DFT (r2SCAN) run on hexagonal LiNa2CuSe2 [P-6m2, #187], (0001) plane strained biaxially by +1% finished: volume = 20.1 A^3/atom
DFT-PBEsol run on InAlAsP [Pmm2] finished: volume = 24.0 A^3/atom